Simulation summary

ordered Hg₀.₅Zn₀.₅S₀.₇₅Se₀.₂₅ [P3m1, #156], neutral Va(Zn) (site 2 of 2), 32-atom cell, from the pure elements by DFT (PBE) (remark: doubtful: it includes the strain energy of another functional's geometry) → formation enthalpy 2.89 eV
ZrTi₂N₃ [P3̄m1, #164], neutral Hᵢ, 24-atom cell, from the pure elements by r2SCAN meta-GGA (remark: doubtful: it includes the strain energy of another functional's geometry) → formation enthalpy 1.78 eV
CSi₃ [P3m1, #156], neutral Va(Si) (site 5 of 6), under -0.5% of biaxial strain in the (0001) plane, 32-atom cell, Si-rich by r2SCAN meta-GGA (remark: doubtful: it includes the strain energy of another functional's geometry) → formation enthalpy 0.19 eV
ordered Ga₀.₅Al₀.₅P [P4̄m2, #115], neutral P(Al), 32-atom cell, from the pure elements by DFT-LDA (remark: doubtful: it includes the strain energy of another functional's geometry) → formation enthalpy 3.10 eV
Al₂CS [R3̄m, #166], neutral Va(S), 28-atom cell, from the pure elements by DFT (PBEsol) → formation enthalpy 2.26 eV
B₄AlNSb₄ [Cm, #8], neutral Al(B) (site 3 of 4), 30-atom cell, from the pure elements by DFT (PBEsol) → formation enthalpy 1.15 eV
Sn₃S₂Se₄ [P3m1, #156], neutral Va(Se) (site 4 of 4), 36-atom cell, from the pure elements by PET-OMat-S+D3(BJ) (machine-learned potential) → formation enthalpy 1.38 eV
ordered InP₀.₂₅As₀.₅Sb₀.₂₅ [Amm2, #38], neutral Sb(P), 32-atom cell, from the pure elements by DFT (PBEsol) (remark: doubtful: it includes the strain energy of another functional's geometry) → formation enthalpy -0.08 eV
gamma titanium aluminide, neutral Va(Ti), 32-atom cell, Ti-rich by DFT (PBE) → formation enthalpy 1.94 eV
GaBSb₂ [P4̄m2, #115], neutral Sb(Ga), 64-atom cell, from the pure elements by SevenNet-0+D3(BJ) (machine-learned potential) → formation enthalpy 0.62 eV
NbMoCN [P3m1, #156], neutral Va(Nb), 36-atom cell, from the pure elements by DFT (PBE) (remark: doubtful: it includes the strain energy of another functional's geometry) → formation enthalpy 1.74 eV
GeBiSbSe₄ [R3m, #160], neutral Se(Sb), 28-atom cell, from the pure elements by DFT-LDA (remark: doubtful: it includes the strain energy of another functional's geometry) → formation enthalpy 1.39 eV
SnGeTe2 [Pm], neutral Te-on-Ge antisite (site 1 of 2), 24-atom cell, from the pure elements by DFT (PBE) (remark: doubtful: it includes the strain energy of another functional's geometry) → formation enthalpy 1.26 eV
TiTaCN [R3m, #160], neutral Cᵢ, 28-atom cell, from the pure elements by PET-OMAD-S (machine-learned potential) → formation enthalpy 4.81 eV
Na₂Si₂Se₅ [Cmcm, #63], neutral Va(Si) (site 1 of 2), 36-atom cell, from the pure elements by DFT (PBEsol) → formation enthalpy 2.93 eV
ordered Sn₀.₃₇₅Si₀.₆₂₅ [R3m, #160], neutral Va(Si) (site 5 of 5), 32-atom cell, Si-rich by RPBE (remark: doubtful: it includes the strain energy of another functional's geometry) → formation enthalpy 1.12 eV
ordered In₀.₄Al₀.₆As [Cm, #8], neutral Va(Al) (site 1 of 3), 30-atom cell, from the pure elements by PBE+D3 (remark: doubtful: it includes the strain energy of another functional's geometry) → formation enthalpy 2.69 eV
WTaSe₄ [P6̄m2, #187], neutral Va(Se) (next to 3 W), 24-atom cell, from the pure elements by PET-OMat-S (machine-learned potential) (remark: doubtful: it includes the strain energy of another functional's geometry) → formation enthalpy 3.34 eV
SbBN₂ [P3̄m1, #164], neutral Va(Sb), 32-atom cell, from the pure elements by rev-vdW-DF2 → formation enthalpy 1.36 eV
Mo₃B₂ [P4/mbm, #127], neutral Va(Mo) (6-fold site), 30-atom cell, B-rich by r²SCAN+D3(BJ) → formation enthalpy 2.22 eV
selenium [P3₁21, #152], neutral Oᵢ, 27-atom cell, from the pure elements by PBE+D3(BJ) → formation enthalpy 0.02 eV
Hf₃S₄Se₂ [P3̄m1, #164], neutral Cuᵢ, 36-atom cell, from the pure elements by PBE+rVV10L (remark: doubtful: it includes the strain energy of another functional's geometry) → formation enthalpy 0.41 eV
ordered In₀.₅Al₀.₅P₀.₂₅As₀.₇₅ [R3m, #160], neutral Oᵢ, 32-atom cell, from the pure elements by DFT-LDA → formation enthalpy -2.19 eV
willemite-II silicon nitride, neutral Va(Si), 28-atom cell, Si-rich by DFT-LDA (remark: doubtful: it includes the strain energy of another functional's geometry) → formation enthalpy 11.39 eV